Calculated properties

a-InGaZnO (In:Ga:Zn = 2:1:1), O atom (bonded to 2 In and 1 Zn; 3.06 Å from the defect) at an O vacancy holding one H (charge -1; as H on metal; the missing O was bonded to 3 In and 1 Zn; nearest metals Ga at 1.6 Å, In at 1.7 Å, In at 2.4 Å, Zn at 3.0 Å and In at 3.6 Å) by HSE06 on r²SCAN geometries (remark: such values missed their lab check; a learned potential made the glass; metals trap two of the electrons, and in HSE06 such forms are almost never as stable as charge +1) -> ¹⁷O quadrupolar coupling constant C_Q 4.43 MHz
a-InGaZnO (In:Ga:Zn = 1:3:6), O atom (bonded to 1 In and 3 Zn; 3.87 Å from the defect) at interstitial H (charge +1; as a hydroxyl; nearest metals Zn at 2.2 Å, Zn at 2.4 Å, Zn at 2.4 Å, Ga at 2.6 Å and Zn at 2.8 Å) by DFT (r2SCAN) (remark: such values missed their lab check; a learned potential made the glass; includes a lasting rearrangement of the glass) -> ¹⁷O quadrupolar coupling constant C_Q 2.70 MHz, quadrupolar asymmetry 0.56
a-InGaZnO (In:Ga:Zn = 1:3:2), O atom (bonded to 3 Ga; 2.84 Å from the defect) at an O vacancy holding two H (charge +2; as one H on metal and a hydroxyl; the missing O was bonded to 2 Ga and 1 Zn; nearest metals Ga at 1.9 Å, Ga at 2.0 Å, Zn at 2.9 Å, Ga at 3.3 Å and Ga at 3.3 Å) by HSE06 on r²SCAN geometries (remark: such values missed their lab check; a learned potential made the glass) -> ¹⁷O quadrupolar coupling constant C_Q 6.23 MHz
amorphous In₂O₃ (a-In₂O₃), O atom (bonded to 4 In; 3.17 Å from the defect) at interstitial H (charge +1; as a hydroxyl; nearest metals In at 2.6 Å, In at 2.8 Å, In at 2.9 Å, In at 3.2 Å and In at 3.3 Å) by LAK on r²SCAN geometries (remark: such values missed their lab check; a learned potential made the glass) -> ¹⁷O quadrupolar coupling constant C_Q 2.29 MHz
amorphous Ga-Zn-O with Ga:Zn = 2:1, O atom (bonded to 2 Ga and 1 Zn; 3.00 Å from the defect) at an O vacancy (charge +2; the missing O was bonded to 2 Ga and 2 Zn; nearest metals Ga at 1.8 Å, Zn at 2.3 Å, Zn at 2.6 Å, Ga at 2.6 Å and Zn at 3.0 Å) by DFT (r2SCAN) (remark: such values missed their lab check; a learned potential made the glass; includes a lasting rearrangement of the glass) -> ¹⁷O quadrupolar coupling constant C_Q 5.33 MHz, quadrupolar asymmetry 0.10
InGaZnO₄ (amorphous, low density, 4.75 g/cm³), O atom (bonded to 1 In and 2 Ga; 3.53 Å from the defect) at interstitial H (charge -1; as H on metal; nearest metals Zn at 1.7 Å, In at 1.8 Å, Zn at 2.9 Å, In at 3.2 Å and Ga at 3.3 Å) by HSE06 on r²SCAN geometries (remark: such values missed their lab check; a learned potential made the glass; usually not the lowest form at this charge) -> ¹⁷O quadrupolar coupling constant C_Q 5.45 MHz
a-InGaZnO (In:Ga:Zn = 5:1:3), O atom (bonded to 3 In and 1 Zn at 1.98 to 2.46 Å), quenched, defect-free, sample ID 4 by HSE06 on r²SCAN geometries (remark: such values missed their lab check; a learned potential made the glass; the sign means little, as η is near 1) -> ¹⁷O quadrupolar coupling constant C_Q -2.98 MHz
a-InGaZnO (In:Ga:Zn = 2:2:1), O atom (bonded to 2 In and 2 Zn; 3.12 Å from the defect) at interstitial H (charge +1; as a hydroxyl; nearest metals Zn at 2.3 Å, In at 2.5 Å, Zn at 2.6 Å, In at 2.6 Å and In at 2.8 Å) by HSE06 on r²SCAN geometries (remark: such values missed their lab check; a learned potential made the glass) -> ¹⁷O quadrupolar coupling constant C_Q 1.64 MHz
amorphous In-Zn-O with In:Zn = 1:3, O atom (bonded to 1 In and 4 Zn at 2.04 to 2.45 Å), quenched, defect-free, sample ID 2 by HSE06 on r²SCAN geometries (remark: such values missed their lab check; a learned potential made the glass) -> ¹⁷O quadrupolar coupling constant C_Q -3.24 MHz
a-InGaZnO (In:Ga:Zn = 1:2:1), O atom (bonded to 3 Ga; 3.96 Å from the defect) at interstitial H (charge +1; as a hydroxyl; nearest metals In at 2.7 Å, Ga at 2.9 Å, In at 2.9 Å, Ga at 3.2 Å and Ga at 3.3 Å) by LAK on r²SCAN geometries (remark: such values missed their lab check; a learned potential made the glass; includes a lasting rearrangement of the glass) -> ¹⁷O quadrupolar coupling constant C_Q 4.76 MHz
amorphous In-Ga-Zn oxide (In:Ga:Zn = 3:2:1), O atom (bonded to 1 In and 2 Ga at 1.88 to 2.17 Å), defect-free, quenched sample 1 by HSE06 on r²SCAN geometries (remark: such values missed their lab check; a learned potential made the glass) -> ¹⁷O quadrupolar coupling constant C_Q 3.94 MHz
amorphous In-Zn oxide (In:Zn = 5:1), O atom (bonded to 3 In and 1 Zn at 2.03 to 2.21 Å), defect-free, quenched sample 1 by r²SCAN with semicore states (remark: such values missed their lab check; a learned potential made the glass; the sign means little, as η is near 1) -> ¹⁷O quadrupolar coupling constant C_Q 2.05 MHz
amorphous In-Ga-Zn oxide (In:Ga:Zn = 1:1:4), O atom (bonded to 1 Ga and 2 Zn; 2.88 Å from the defect) at an O vacancy holding two H (charge 0; as two H on metals; the missing O was bonded to 4 Zn; nearest metals Zn at 1.9 Å, Zn at 2.0 Å, Zn at 2.1 Å, Zn at 2.1 Å and Zn at 3.7 Å) by DFT (r2SCAN) (remark: such values missed their lab check; a learned potential made the glass; includes a lasting rearrangement of the glass; the sign means little, as η is near 1) -> ¹⁷O quadrupolar coupling constant C_Q -4.90 MHz, quadrupolar asymmetry 0.95
amorphous In-Zn oxide (In:Zn = 1:5), O atom (bonded to 1 In and 4 Zn; 3.87 Å from the defect) at an O vacancy holding one H (charge +1; as H on metal; the missing O was bonded to 3 In; nearest metals In at 2.1 Å, In at 2.2 Å, In at 2.9 Å, In at 3.5 Å and Zn at 3.6 Å) by LAK on r²SCAN geometries (remark: such values missed their lab check; a learned potential made the glass) -> ¹⁷O quadrupolar coupling constant C_Q -2.45 MHz
amorphous In-Ga-O with In:Ga = 3:1, O atom (bonded to 4 In; 2.86 Å from the defect) at an O vacancy holding two H (charge 0; as two H on metals; the missing O was bonded to 2 In and 2 Ga; nearest metals Ga at 2.1 Å, In at 2.1 Å, Ga at 2.2 Å, In at 2.5 Å and Ga at 3.3 Å) by LAK on r²SCAN geometries (remark: such values missed their lab check; a learned potential made the glass) -> ¹⁷O quadrupolar coupling constant C_Q 1.50 MHz
a-InGaZnO (In:Ga:Zn = 1:1:2), O atom (neighbours Ga at 1.87 Å (which has 4 O), Zn at 1.91 Å (5 O), In at 2.13 Å (4 O), Zn at 2.16 Å (3 O); 2.5 Å from the defect) at interstitial H (charge -1; as H on metal; nearest metals Zn at 1.7 Å, Zn at 1.9 Å, In at 2.2 Å, Zn at 2.7 Å and Ga at 3.5 Å) by LAK on r²SCAN geometries (remark: such values missed their lab check; a learned potential made the glass; usually not the lowest form at this charge) -> ¹⁷O quadrupolar coupling constant C_Q 2.74 MHz, quadrupolar asymmetry 0.32
amorphous In-Ga-O with In:Ga = 1:2, O atom (bonded to 3 Ga; to 1 In and 2 Ga without the defect; 2.08 Å from the defect) at an O vacancy (charge +2; the missing O was bonded to 4 Ga; nearest metals Ga at 2.1 Å, Ga at 2.1 Å, Ga at 2.1 Å, Ga at 2.2 Å and Ga at 3.3 Å) by LAK on r²SCAN geometries (remark: such values missed their lab check; a learned potential made the glass) -> ¹⁷O quadrupolar coupling constant C_Q 4.17 MHz
amorphous In-Ga-Zn oxide (In:Ga:Zn = 5:1:6), O atom (bonded to 1 In, 1 Ga and 1 Zn; 2.92 Å from the defect) at an O vacancy holding two H (charge 0; as two H on metals; the missing O was bonded to 2 In and 1 Ga; nearest metals Ga at 1.8 Å, In at 2.1 Å, Zn at 3.0 Å, In at 3.2 Å and Zn at 3.4 Å) by HSE06 on r²SCAN geometries (remark: such values missed their lab check; a learned potential made the glass; includes a lasting rearrangement of the glass) -> ¹⁷O quadrupolar coupling constant C_Q 4.93 MHz
a-InGaZnO (In:Ga:Zn = 4:2:3), O atom (bonded to 3 In and 1 Zn at 1.92 to 2.24 Å), quenched, defect-free, sample ID 3 by r²SCAN with semicore states (remark: such values missed their lab check; a learned potential made the glass) -> ¹⁷O quadrupolar coupling constant C_Q 2.72 MHz
a-InGaZnO (In:Ga:Zn = 2:1:3), O atom (bonded to 1 In, 1 Ga and 1 Zn; 3.60 Å from the defect) at an O vacancy (charge +2; the missing O was bonded to 2 In, 1 Ga and 1 Zn; nearest metals In at 2.4 Å, In at 2.5 Å, Zn at 2.6 Å, Ga at 2.8 Å and Zn at 2.9 Å) by DFT (r2SCAN) (remark: such values missed their lab check; a learned potential made the glass) -> ¹⁷O quadrupolar coupling constant C_Q 4.29 MHz, quadrupolar asymmetry 0.85
a-InGaZnO (In:Ga:Zn = 3:1:2), O atom (bonded to 4 In; 2.67 Å from the defect) at an O vacancy (charge +2; the missing O was bonded to 2 In and 2 Zn; nearest metals Zn at 1.9 Å, In at 2.2 Å, In at 2.3 Å, Zn at 2.5 Å and In at 3.6 Å) by HSE06 on r²SCAN geometries (remark: such values missed their lab check; a learned potential made the glass) -> ¹⁷O quadrupolar coupling constant C_Q -2.44 MHz
amorphous Ga₂O₃ (a-Ga₂O₃), O atom (bonded to 3 Ga; 3.07 Å from the defect) at an O vacancy holding one H (charge -1; as H on metal; the missing O was bonded to 4 Ga; nearest metals Ga at 1.9 Å, Ga at 2.1 Å, Ga at 2.2 Å, Ga at 2.3 Å and Ga at 3.2 Å) by LAK on r²SCAN geometries (remark: such values missed their lab check; a learned potential made the glass; metals trap two of the electrons, and in HSE06 such forms are almost never as stable as charge +1) -> ¹⁷O quadrupolar coupling constant C_Q 4.15 MHz
amorphous In-Zn-O with In:Zn = 1:1, O atom (bonded to 3 In and 1 Zn at 2.05 to 2.42 Å), quenched, defect-free, sample ID 3 by LAK on r²SCAN geometries (remark: such values missed their lab check; a learned potential made the glass) -> ¹⁷O quadrupolar coupling constant C_Q 3.69 MHz
a-InGaZnO (In:Ga:Zn = 2:3:1), O atom (bonded to 1 In, 1 Ga and 1 Zn at 1.87 to 2.08 Å), quenched, defect-free, sample ID 2 by DFT (r2SCAN) (remark: such values missed their lab check; a learned potential made the glass) -> ¹⁷O quadrupolar coupling constant C_Q 5.15 MHz, quadrupolar asymmetry 0.32
amorphous In-Zn oxide (In:Zn = 2:1), O atom (bonded to 2 In and 1 Zn at 1.99 to 2.18 Å), defect-free, quenched sample 1 by DFT (r2SCAN) (remark: such values missed their lab check; a learned potential made the glass) -> ¹⁷O quadrupolar coupling constant C_Q -3.47 MHz, quadrupolar asymmetry 0.61
a-InGaZnO (In:Ga:Zn = 4:1:1), O atom (bonded to 1 In and 2 Ga; 3.39 Å from the defect) at interstitial H (charge +1; as a hydroxyl; nearest metals Ga at 2.4 Å, In at 2.7 Å, In at 2.7 Å, Ga at 2.9 Å and Ga at 3.1 Å) by DFT (r2SCAN) (remark: such values missed their lab check; a learned potential made the glass) -> ¹⁷O quadrupolar coupling constant C_Q 4.52 MHz, quadrupolar asymmetry 0.71
a-InGaZnO (In:Ga:Zn = 2:1:2), O atom (bonded to 2 In and 1 Ga; 3.20 Å from the defect) at interstitial H (charge -1; as a hydroxyl; nearest metals Zn at 2.6 Å, In at 2.7 Å, In at 2.7 Å, In at 2.8 Å and Zn at 3.0 Å) by LAK on r²SCAN geometries (remark: such values missed their lab check; a learned potential made the glass; metals trap two of the electrons, and in HSE06 such forms are almost never as stable as charge +1; includes a lasting rearrangement of the glass) -> ¹⁷O quadrupolar coupling constant C_Q 4.94 MHz